Computed values

rhombohedral AgNO<sub>3</sub> (R3m, No. 160) by SevenNet-l3i5 (machine-learned potential) -> elastic constant C11 56.77 GPa, elastic constant C12 48.02 GPa, elastic constant C13 9.20 GPa, elastic constant C33 25.25 GPa, elastic constant C44 0.08 GPa
trigonal Au<sub>3</sub>CdSn (P3m1, No. 156) by SevenNet-0 (machine-learned potential) -> elastic constant C11 72.23 GPa, elastic constant C12 77.24 GPa, elastic constant C13 56.14 GPa, elastic constant C33 91.37 GPa, elastic constant C44 0.38 GPa
VN (P63mc), on the lattice of AlN by PET-MAD-S 1.6 (machine-learned potential) -> elastic constant C11 262.6 GPa, elastic constant C12 223.2 GPa, elastic constant C13 289.5 GPa, elastic constant C33 194.6 GPa, elastic constant C44 13.80 GPa
tetragonal ZrV<sub>2</sub>N<sub>3</sub> (I4/mmm, No. 139) by PET-OMAD-S (machine-learned potential) -> elastic constant C11 454.6 GPa, elastic constant C12 249.8 GPa, elastic constant C13 110.0 GPa, elastic constant C33 426.3 GPa, elastic constant C44 -17.37 GPa
cubic Li<sub>2</sub>O (Pn-3m, No. 224) by PET-OMat-S (machine-learned potential) (remark: doubtful: the cell is unstable against strain in DFT) -> elastic constant C11 54.30 GPa, elastic constant C12 56.27 GPa, elastic constant C44 28.24 GPa
cubic PdAu<sub>2</sub>Sn (Fm-3m, No. 225) by PET-OMat-S (machine-learned potential) -> elastic constant C11 92.03 GPa, elastic constant C12 109.8 GPa, elastic constant C44 30.21 GPa
hexagonal ScN (P6<sub>3</sub>mc, No. 186), on the lattice of GaN by DFT (PBE) -> elastic constant C11 335.5 GPa, elastic constant C12 289.9 GPa, elastic constant C13 298.4 GPa, elastic constant C33 248.6 GPa, elastic constant C44 32.27 GPa
trigonal InBN<sub>2</sub> (P3m1, No. 156) by DFT (PBE) (remark: doubtful: the cell is unstable against strain in DFT) -> elastic constant C11 -334.1 GPa, elastic constant C12 661.3 GPa, elastic constant C13 99.31 GPa, elastic constant C33 521.3 GPa, elastic constant C44 22.80 GPa
SnMg (Fm-3m) by PET-OMat-S (machine-learned potential) (remark: doubtful: the cell is unstable against strain in DFT) -> elastic constant C11 93.74 GPa, elastic constant C12 27.91 GPa, elastic constant C44 -4.07 GPa
rhombohedral Pd<sub>4</sub>Sn<sub>3</sub>Si (R3, No. 146) by PET-MAD-S 1.6 (machine-learned potential) -> elastic constant C11 114.3 GPa, elastic constant C12 107.9 GPa, elastic constant C13 73.60 GPa, elastic constant C33 153.5 GPa, elastic constant C44 17.36 GPa
hexagonal close-packed Nb by ADP (force field) (remark: doubtful: it relaxed to a cell whose proportions differ from the given one's by over 8%) -> elastic constant C11 -3077 GPa, elastic constant C12 3582 GPa, elastic constant C13 199.5 GPa, elastic constant C33 356.1 GPa, elastic constant C44 21.21 GPa
rhombohedral ZrYAg<sub>6</sub> (R-3m, No. 166) by SevenNet-l3i5 (machine-learned potential) -> elastic constant C11 131.7 GPa, elastic constant C12 68.38 GPa, elastic constant C13 55.46 GPa, elastic constant C33 85.54 GPa, elastic constant C44 14.63 GPa
K4PbCS (R3m) by PET-OMat-S+D3(BJ) (machine-learned potential) -> elastic constant C11 20.70 GPa, elastic constant C12 12.52 GPa, elastic constant C13 4.86 GPa, elastic constant C33 17.68 GPa, elastic constant C44 -5.82 GPa
body-centered cubic Al by SevenNet-l3i5 (machine-learned potential) (remark: doubtful: the cell is unstable against strain in DFT) -> elastic constant C11 38.79 GPa, elastic constant C12 71.63 GPa, elastic constant C44 20.58 GPa
rhombohedral Co<sub>3</sub>Cu<sub>3</sub>Al<sub>2</sub> (R-3m, No. 166) by PET-OMat-S (machine-learned potential) -> elastic constant C11 266.1 GPa, elastic constant C12 103.6 GPa, elastic constant C13 73.53 GPa, elastic constant C33 317.2 GPa, elastic constant C44 36.54 GPa
cubic AgI (Pm-3m, No. 221) by DFT (PBE) (remark: doubtful: the cell is unstable against strain in DFT) -> elastic constant C11 69.14 GPa, elastic constant C12 14.74 GPa, elastic constant C44 -18.90 GPa
Al2O2Se (I4/mmm) by DFT (PBE) (remark: doubtful: the cell is unstable against strain in DFT) -> elastic constant C11 228.2 GPa, elastic constant C12 151.8 GPa, elastic constant C13 34.68 GPa, elastic constant C33 178.1 GPa, elastic constant C44 -36.24 GPa
tetragonal ZrGeTe (P4/nmm, No. 129) by DFT-LDA -> elastic constant C11 181.2 GPa, elastic constant C12 63.76 GPa, elastic constant C13 81.02 GPa, elastic constant C33 49.04 GPa, elastic constant C44 77.76 GPa
rhombohedral MnRuPt<sub>4</sub>Al<sub>2</sub> (R-3m, No. 166) by PET-OMat-S (machine-learned potential) -> elastic constant C11 247.4 GPa, elastic constant C12 200.7 GPa, elastic constant C13 129.1 GPa, elastic constant C33 193.5 GPa, elastic constant C44 14.71 GPa
trigonal LiBTe<sub>2</sub> (P3m1, No. 156) by DFT-LDA (remark: doubtful: the cell is unstable against strain in DFT) -> elastic constant C11 37.41 GPa, elastic constant C12 70.41 GPa, elastic constant C13 20.82 GPa, elastic constant C33 79.26 GPa, elastic constant C44 6.05 GPa
trigonal LaScO<sub>3</sub> (P3m1, No. 156) by SevenNet-0 (machine-learned potential) (remark: doubtful: the cell is unstable against strain in DFT) -> elastic constant C11 148.1 GPa, elastic constant C12 146.9 GPa, elastic constant C13 52.22 GPa, elastic constant C33 96.09 GPa, elastic constant C44 42.15 GPa
hexagonal Lu<sub>3</sub>CuS<sub>3</sub>Te<sub>2</sub> (P-62m, No. 189) by PET-OMAD-S (machine-learned potential) -> elastic constant C11 60.10 GPa, elastic constant C12 49.85 GPa, elastic constant C13 27.70 GPa, elastic constant C33 45.56 GPa, elastic constant C44 -5.49 GPa
hexagonal W<sub>2</sub>AlN<sub>3</sub> (P-6m2, No. 187) by SevenNet-0 (machine-learned potential) -> elastic constant C11 445.5 GPa, elastic constant C12 294.7 GPa, elastic constant C13 96.93 GPa, elastic constant C33 712.9 GPa, elastic constant C44 -71.03 GPa
tetragonal ZnSnO<sub>2</sub> (P4mm, No. 99) by optB88-vdW -> elastic constant C11 89.98 GPa, elastic constant C12 85.38 GPa, elastic constant C13 7.56 GPa, elastic constant C33 12.52 GPa, elastic constant C44 -7.56 GPa